{"formula": "trigonal In3 Ir2", "sg": "P-3m1, No. 164", "case": "(0001) facet", "xc": "r²SCAN", "surface energy [J/m2]": 1.1}
{"formula": "orthorhombic Ca3 Ga2 Pt2", "sg": "Pbcm, No. 57", "case": "(210) facet", "xc": "r²SCAN", "surface energy [J/m2]": 0.9}
{"formula": "orthorhombic Au1 La4 Te3", "sg": "Cmmm, No. 65", "case": "(201) facet", "xc": "r2SCAN+rVV10", "surface energy [J/m2]": 0.7}
{"formula": "ZnWN2", "sg": "P63mc", "case": "(10-12) surface", "xc": "r2SCAN+rVV10", "surface energy [J/m2]": 2.6}
{"formula": "tetragonal Ac1 Al12", "sg": "I4/mmm, No. 139", "case": "(411) facet", "xc": "r²SCAN", "surface energy [J/m2]": 1.0}
{"formula": "Hf2Be2Tl", "sg": "P4/mbm", "case": "(100) surface", "xc": "r²SCAN", "surface energy [J/m2]": 2.1}
{"formula": "tetragonal Al2 Cu1 Nb1", "sg": "P4/mmm, No. 123", "case": "(211) facet", "xc": "r²SCAN", "surface energy [J/m2]": 2.2}
{"formula": "orthorhombic P4 Sr3", "sg": "Fdd2, No. 43", "case": "(101) facet", "xc": "r2SCAN+rVV10", "surface energy [J/m2]": 0.8}
{"formula": "orthorhombic Cd1 Mg3 S4", "sg": "Pmn2₁, No. 31", "case": "(110) facet", "xc": "r²SCAN", "surface energy [J/m2]": 0.6}
{"formula": "tetragonal Ce1 Co2 Si2", "sg": "I4/mmm, No. 139", "case": "(102) facet", "xc": "r²SCAN", "surface energy [J/m2]": 1.8}
{"formula": "orthorhombic Be1 Mg1 Se2", "sg": "Pna2₁, No. 33", "case": "(210) facet", "xc": "r²SCAN", "surface energy [J/m2]": 0.5}
{"formula": "rhombohedral Ba1 O2 Sr1", "sg": "R-3m, No. 166", "case": "(10-14) facet", "xc": "r2SCAN+rVV10", "surface energy [J/m2]": 0.6}